DFT results

Formula & Symmetry & System & Theory & Heat of formation [eV atom⁻¹] & measured \\
\hline
Be2 O4 Ti1 & Cmmm, #65 & - & r2SCAN meta-GGA & -2.97 & - \\
Be2TeSe & I-42d & - & HSE06+D3 & -0.67 & - \\
Co4 Ga5 Pt1 & R$\bar{3}$m, #166 & - & r2SCAN meta-GGA & -0.25 & - \\
O7 Sc3 Ta1 & Cm, #8 & - & r2SCAN meta-GGA & -3.56 & - \\
Al2 C2 Hf3 Ta1 & P3m1, #156 & - & r2SCAN meta-GGA & -0.72 & - \\
Cu1 Mg9 O10 & C2/m, #12 & - & r²SCAN+U & -2.80 & - \\
Sb3 Sc1 Te6 & R$\bar{3}$m, #166 & - & r²SCAN+D4 & -0.45 & - \\
Ge1 Pb2 Sn1 Te4 & R3m, #160 & - & HSE06 hybrid DFT & -0.29 & - \\
Pd1 Pt1 S2 & P4$_{2}$/m, #84 & - & r2SCAN meta-GGA & -0.49 & - \\
CaAlGeCl7 & P3 & - & r²SCAN+rVV10 & -1.83 & - \\
B1 Pt1 Rh5 Zr2 & I4mm, #107 & - & r2SCAN meta-GGA & -0.92 & - \\
Ga1 Sn1 Sr1 & P3m1, #156 & - & DFT-LDA & -0.58 & - \\
ordered InSb$_{0.25}$P$_{0.75}$ & P$\bar{4}$m2, #115 & - & r²SCAN+rVV10 & -0.28 & - \\
Re2 Ta1 V1 & Fm$\bar{3}$m, #225 & - & r2SCAN meta-GGA & -0.41 & - \\
arsenic(II) sulfide (As$_{4}$S$_{4}$) & I$\bar{4}$2m, #121 & - & r²SCAN+rVV10 & -0.13 & AsS (α, realgar, P21/c): formation enthalpy -31.8 kJ/mol (298.15 K) \\
Nb1 W3 & Immm, #71 & - & r2SCAN meta-GGA & -0.05 & - \\
triiron nitride (Fe$_{3}$N) & I4$_{1}$/amd, #141 & - & r2SCAN meta-GGA & 0.34 & - \\
Al2 As1 Cu1 Se2 & I$\bar{4}$m2, #119 & - & r2SCAN meta-GGA & -0.70 & - \\
C2 F21 Hf6 N4 Rb1 & Fmm2, #42 & - & r²SCANh & -3.32 & - \\
Mg2Cu3Ga & R-3m & - & r2SCAN meta-GGA & -0.23 & - \\
N4 Si1 Ti6 & Cmcm, #63 & - & r2SCAN meta-GGA & -1.62 & - \\
Cs3Bi2V3O12 & R-3c & - & r2SCAN meta-GGA & -2.22 & - \\
Cs1 Sb1 Se3 Te1 & P$\bar{1}$, #2 & - & r²SCAN+rVV10 & -0.54 & - \\
beryllium diphosphide (BeP$_{2}$) & C2/c, #15 & - & r2SCAN meta-GGA & -0.40 & - \\
Cs2 F6 Mn1 O6 Ta2 Zr1 & C2/m, #12 & - & r²SCAN+U+rVV10 & -3.27 & - \\
Zn2Pt2SnO8 & P-1 & no spin & r2SCAN meta-GGA & -1.19 & - \\
wurtzite magnesia & - & - & r²SCAN0 & -2.89 & MgO (Fm-3m): formation enthalpy -603 kJ/mol, or -3.12 eV/atom (from combustion enthalpy of the element) \\
Y8Pt8O27 & P-4m2 & - & r2SCAN meta-GGA & -2.13 & - \\
Cu1 O7 Pd1 Pt2 & P$\bar{1}$, #2 & - & r²SCAN+U & -0.64 & - \\
Ag2 Li1 S3 Sb1 Se1 & Pmn2$_{1}$, #31 & - & r2SCAN meta-GGA & -0.43 & - \\
Co1 In1 Ru1 Zr1 & F$\bar{4}$3m, #216 & - & r²SCAN+rVV10 & -0.36 & - \\
natrotantite (Na$_{2}$Ta$_{4}$O$_{11}$) & - & treated as non-magnetic & r²SCAN+U & -3.09 & - \\